Calculated properties

## Sc3Ga2Ge3 (I4cm)
DFT-r2SCAN results
reflectivity at 450 nm: 56 %
reflectivity at 550 nm: 58 %
reflectivity at 633 nm: 58 %
reflectivity at 650 nm: 58 %

## GdCu2Zn3 (P6/mmm)
DFT-r2SCAN results
reflectivity at 450 nm: 41 %
reflectivity at 550 nm: 60 %
reflectivity at 633 nm: 65 %
reflectivity at 650 nm: 65 %

## Ca3Ag2Sn4 (C2/m)
DFT-r2SCAN results
reflectivity at 450 nm: 54 %
reflectivity at 550 nm: 47 %
reflectivity at 633 nm: 44 %
reflectivity at 650 nm: 43 %

## CaLaRhCu (Amm2)
DFT-r2SCAN results
reflectivity at 450 nm: 45 %
reflectivity at 550 nm: 53 %
reflectivity at 633 nm: 58 %
reflectivity at 650 nm: 57 %

## Mg8NiAu2 (C2/m)
DFT-r2SCAN results
reflectivity at 450 nm: 72 %
reflectivity at 550 nm: 77 %
reflectivity at 633 nm: 74 %
reflectivity at 650 nm: 73 %

## Hf2CrAl3 (P63/mmc)
DFT-r2SCAN results
reflectivity at 450 nm: 49 %
reflectivity at 550 nm: 52 %
reflectivity at 633 nm: 57 %
reflectivity at 650 nm: 57 %

## RuZnSi4 (I4/mcm)
DFT-r2SCAN results
reflectivity at 450 nm: 51 %
reflectivity at 550 nm: 57 %
reflectivity at 633 nm: 56 %
reflectivity at 650 nm: 55 %

## MnIrPd6 (Fm-3m)
DFT-r2SCAN results
reflectivity at 450 nm: 58 %
reflectivity at 550 nm: 64 %
reflectivity at 633 nm: 71 %
reflectivity at 650 nm: 72 %

## V2WMo (F-43m)
DFT-r2SCAN results
reflectivity at 450 nm: 55 %
reflectivity at 550 nm: 58 %
reflectivity at 633 nm: 59 %
reflectivity at 650 nm: 59 %

## LaGa2Sn (P4/mmm)
DFT-r2SCAN results
reflectivity at 450 nm: 67 %
reflectivity at 550 nm: 74 %
reflectivity at 633 nm: 74 %
reflectivity at 650 nm: 73 %

## La4GeBi2Se (P2/m)
r2SCAN+rVV10 results
reflectivity at 450 nm: 35 %
reflectivity at 550 nm: 34 %
reflectivity at 633 nm: 32 %
reflectivity at 650 nm: 33 %

## MnNiRhGe (I-4m2)
DFT-r2SCAN results
reflectivity at 450 nm: 49 %
reflectivity at 550 nm: 50 %
reflectivity at 633 nm: 51 %
reflectivity at 650 nm: 51 %

## Ti6NiS2 (P-62m)
DFT-r2SCAN results
reflectivity at 450 nm: 52 %
reflectivity at 550 nm: 57 %
reflectivity at 633 nm: 61 %
reflectivity at 650 nm: 61 %

## Ta4NbGe3 (I4/mcm)
DFT-r2SCAN results
reflectivity at 450 nm: 52 %
reflectivity at 550 nm: 52 %
reflectivity at 633 nm: 55 %
reflectivity at 650 nm: 55 %

## Li4Pd3 (I4/mmm)
DFT-r2SCAN results
reflectivity at 450 nm: 53 %
reflectivity at 550 nm: 56 %
reflectivity at 633 nm: 59 %
reflectivity at 650 nm: 62 %

## TiCu2Zn3 (P63/mmc)
DFT-r2SCAN results
reflectivity at 450 nm: 44 %
reflectivity at 550 nm: 42 %
reflectivity at 633 nm: 51 %
reflectivity at 650 nm: 53 %